First-principles data

Calculations on AgInSnTe<sub>2</sub>Se<sub>2</sub> (P1, No. 1) with HSE06 yield a mean distance from Se to its 3 nearest neighbours of 2.629 Å.
With r²SCAN, we obtain for MgGa<sub>2</sub>Se<sub>2</sub>Te<sub>2</sub> (C2, No. 5) a mean distance from Se to its 3 nearest neighbours of 2.496 Å.
With r²SCAN+D3(BJ), we obtain for TiTe<sub>2</sub>Se (P2<sub>1</sub>/m, No. 11) a mean distance from Se to its 3 nearest neighbours of 2.612 Å and a mean distance from Te to its 3 nearest neighbours of 2.832 Å.
With PBEsol, we obtain for Pt<sub>3</sub>S<sub>2</sub>Se<sub>2</sub>Te<sub>2</sub> (Cm, No. 8) a mean distance from Se to its 3 nearest neighbours of 2.552 Å.
With r²SCAN+D3(BJ), we obtain for Ga<sub>4</sub>Te<sub>5</sub>Se (Cm, No. 8) a mean distance from Se to its 3 nearest neighbours of 2.593 Å and a mean distance from Te to its 3 nearest neighbours of 2.695 Å.
Calculations on Ga2 S1 Se1 Te2 Zn1 (P1) with r²SCAN yield a mean distance from Se to its 3 nearest neighbours of 2.451 Å.
Calculations on W2SeS2Te (P1) with r²SCAN+D3(BJ) yield a mean distance from Se to its 3 nearest neighbours of 2.533 Å.
With r²SCAN+D3(BJ), we obtain for SnPt<sub>2</sub>S<sub>2</sub>Te<sub>2</sub>Se<sub>2</sub> (Cm, No. 8) a mean distance from Se to its 3 nearest neighbours of 2.553 Å and a mean distance from Te to its 3 nearest neighbours of 2.697 Å.
With r²SCAN+D3(BJ), we obtain for Zr<sub>2</sub>Ti<sub>2</sub>Se<sub>3</sub>S<sub>5</sub> (Cm, No. 8) a mean distance from Se to its 3 nearest neighbours of 2.630 Å.
With r²SCAN, we obtain for scandium selenide (Sc<sub>2</sub>Se<sub>3</sub>) (P2<sub>1</sub>/m, No. 11) a mean distance from Se to its 3 nearest neighbours of 2.681 Å.
With r²SCAN, we obtain for WAlSe<sub>2</sub>S<sub>2</sub> (Cmmm, No. 65) a mean distance from Se to its 3 nearest neighbours of 2.580 Å.
Calculations on In<sub>2</sub>TeSe (Cm, No. 8) with r²SCAN+D3(BJ) yield a mean distance from Se to its 3 nearest neighbours of 2.659 Å and a mean distance from Te to its 3 nearest neighbours of 2.832 Å.